Q: What does r2SCAN give for Hf₃In₃Al₂ (P-62m)?
A: The states at the Fermi level is 0.45 per eV per atom.

Q: What does r2SCAN give for η-AuSn₄ (Ccce)?
A: The states at the Fermi level is 0.43 per eV per atom.

Task: estimate the r2SCAN result for La3Rh2Au2Ge4 (Immm).
Answer: states at the Fermi level 0.55 per eV per atom

Task: estimate the r2SCAN result for Mo₆AlGe (Pm-3).
Answer: states at the Fermi level 0.50 per eV per atom